Simulation summary

HSE06+D3(BJ) gives C6Br4O6Ru2 in C2/m, #12 (at 0.5 GPa) (remark: without LO-TO splitting) a maximum zone-center phonon frequency (no LO-TO splitting) of 2241 cm^-1. PET-OMat-S (machine-learned potential) gives HfAl5 in Cmmm (remark: without LO-TO splitting) a maximum zone-center phonon frequency (no LO-TO splitting) of 302 cm^-1. DFT-PBEsol gives Mg2In3 in R-3m, #166 (remark: without LO-TO splitting) a maximum zone-center phonon frequency (no LO-TO splitting) of 229 cm^-1. DFT-r2SCAN predicts that Sn6SiO8 in F-43m (at 10 GPa) (remark: without LO-TO splitting) has a maximum zone-center phonon frequency (no LO-TO splitting) of 939 cm^-1. PET-OMat-S (machine-learned potential) gives NaMoCl6 in R-3, #148 (+3% uniaxial strain along [0001], other dimensions held) (remark: without LO-TO splitting) a maximum zone-center phonon frequency (no LO-TO splitting) of 343 cm^-1. DFT-PBEsol gives ordered MgSi0.5Sn0.5 in I4/mmm, #139 (remark: without LO-TO splitting) a maximum zone-center phonon frequency (no LO-TO splitting) of 233 cm^-1. DFT-r2SCAN predicts that WAlO4 in C2/m, #12 (+1% biaxial strain in the (010) plane, other dimensions held) (remark: without LO-TO splitting) has a maximum zone-center phonon frequency (no LO-TO splitting) of 867 cm^-1. PBEsol0 predicts that CuAlBr4 in I-4, #82 (remark: without LO-TO splitting) has a maximum zone-center phonon frequency (no LO-TO splitting) of 396 cm^-1. PBEsol+D3 predicts that SiH3Cl in Cmc2_1, #36 (at 4 GPa) (remark: without LO-TO splitting) has a maximum zone-center phonon frequency (no LO-TO splitting) of 2292 cm^-1. PET-OMAD-S (machine-learned potential) predicts that CaPdO3 in Cmcm, #63 (remark: without LO-TO splitting) has a maximum zone-center phonon frequency (no LO-TO splitting) of 624 cm^-1. DFT (LDA) predicts that CdGeBi2 in I-42d, #122 (remark: without LO-TO splitting) has a maximum zone-center phonon frequency (no LO-TO splitting) of 189 cm^-1. DFT-PBEsol gives La2AlTe in Cmcm, #63 (remark: without LO-TO splitting) a maximum zone-center phonon frequency (no LO-TO splitting) of 277 cm^-1. MACE-MPA-0 (machine-learned potential) predicts that NaLi2MoF6 in R-3, #148 (+3% uniaxial strain along [0001]) (remark: without LO-TO splitting) has a maximum zone-center phonon frequency (no LO-TO splitting) of 493 cm^-1. DFT-HSE06 predicts that LaCo3Pd2 in Cmmm, #65 (-3% uniaxial strain along [010]) (remark: doubtful: the cells may be in different spin or electronic states, so their differences needn't come from the stated change; without LO-TO splitting) has a maximum zone-center phonon frequency (no LO-TO splitting) of 303 cm^-1. DFT-PBEsol predicts that Nb3Pd2 in I4/mmm, #139 (-1.5% biaxial strain in the (001) plane) (remark: without LO-TO splitting) has a maximum zone-center phonon frequency (no LO-TO splitting) of 238 cm^-1. DFT-r2SCAN predicts that FeNi2Se4 in C2/m, #12 (remark: doubtful; without LO-TO splitting) has a maximum zone-center phonon frequency (no LO-TO splitting) of 229 cm^-1.